Calculated properties

C1 Hf1 N1 Nb1 [P3m1]
functional: SevenNet-l3i5 (machine-learned potential)
bulk modulus B$_0$: 295 GPa

Sr3Ca3Hg4 [Amm2], Al substituting for Hg (site 3 of 3), 25% Al
functional: PBE+D3
D(E) averaged from about 0.4 eV below to about 0.4 eV above E$_F$: 0.909 states/eV per atom